luzonite-type In0.25Ga0.75P, interstitial gallium (Ga_i) by r2SCAN with HSE06 band edges (remark: further charges may be stable) -> (+3/+2) level relative to the valence band maximum 0.41 eV, (+3/+2) level's depth below the conduction band minimum 1.64 eV, (+2/+1) level relative to the valence band maximum 0.44 eV, (+2/+1) level's depth below the conduction band minimum 1.60 eV, (+1/0) level relative to the valence band maximum 2.03 eV, (+1/0) level's depth below the conduction band minimum 0.02 eV
triclinic Sn2CaF6 in P-1, substitutional lithium on the calcium site (Li_Ca) by r2SCAN+rVV10 with HSE06 band edges -> (0/-1) level relative to the valence band maximum 1.30 eV, (0/-1) level's depth below the conduction band minimum 3.00 eV
Aurivillius-phase Ta2Bi2CaO9 in Cmc21, missing tantalum atom (v_Ta) by HSE -> (+3/+2) level relative to the valence band maximum 0.65 eV, (+3/+2) level's depth below the conduction band minimum 3.60 eV, (0/-1) level relative to the valence band maximum 1.33 eV, (0/-1) level's depth below the conduction band minimum 2.92 eV, (-1/-2) level relative to the valence band maximum 1.61 eV, (-1/-2) level's depth below the conduction band minimum 2.64 eV
sulvanite NbCu3S4, missing sulfur atom (v_S) by DD-RSH-CAM -> (+1/0) level relative to the valence band maximum 1.32 eV, (+1/0) level's depth below the conduction band minimum 1.90 eV, (0/-1) level relative to the valence band maximum 3.07 eV, (0/-1) level's depth below the conduction band minimum 0.15 eV
monoclinic Ga2O3, substitutional carbon on the oxygen site complexed with substitutional nitrogen on the oxygen site (C_O–N_O) by r²SCAN (remark: C_O–N_O(+4) may not be converged; the host may rearrange around C_O–N_O(+4)) -> (+4/+3) level relative to the valence band maximum -0.40 eV
trigonal Ta2CdBa3O9 in P-3m1, substitutional nitrogen on the oxygen site (N_O), site 3e at 0.5 0 0 by DD-RSH-CAM -> (+3/+2) level relative to the valence band maximum 1.92 eV, (+3/+2) level's depth below the conduction band minimum 4.37 eV, (0/-1) level relative to the valence band maximum 2.85 eV, (0/-1) level's depth below the conduction band minimum 3.43 eV
3C-SiC in F-43m, substitutional rhodium on the silicon site (Rh_Si) by DD-RSH-CAM (remark: further charges may be stable) -> (+1/0) level relative to the valence band maximum 1.85 eV, (+1/0) level's depth below the conduction band minimum 0.60 eV, (0/-1) level relative to the valence band maximum 2.30 eV, (0/-1) level's depth below the conduction band minimum 0.16 eV
tetragonal BiSrSe2F in P4/nmm, missing fluorine atom (v_F) by r2SCAN+rVV10 with HSE06 band edges (remark: By its imaginary polar vibration the perfect crystal would distort at 0 K, and these numbers are for the undistorted form) -> (+1/0) level relative to the valence band maximum 1.00 eV, (+1/0) level's depth below the conduction band minimum 0.00 eV
β-Si3N4, substitutional germanium on the silicon site complexed with substitutional magnesium on the silicon site (Ge_Si–Mg_Si) by HSE (remark: the host may rearrange around Ge_Si–Mg_Si(+1)) -> (+1/0) level relative to the valence band maximum 0.04 eV, (+1/0) level's depth below the conduction band minimum 5.74 eV
sapphire (Al2O3), substitutional fluorine on the oxygen site complexed with substitutional zinc on the aluminum site (F_O–Zn_Al) by r²SCAN -> (+1/0) level relative to the valence band maximum 0.27 eV, (0/-2) level relative to the valence band maximum 6.71 eV
orthorhombic ordered Mg0.75Hg0.25S in Pmn21, interstitial magnesium (Mg_i) by HSE (remark: further charges may be stable) -> (+2/0) level relative to the valence band maximum 2.13 eV, (+2/0) level's depth below the conduction band minimum 1.09 eV
Na2HfSi2O7 in P-1, Al on Si's site, site 2i at 0.27 0.85 0.85 by HSE -> (0/-1) level relative to the valence band maximum 0.99 eV, (0/-1) level's depth below the conduction band minimum 5.49 eV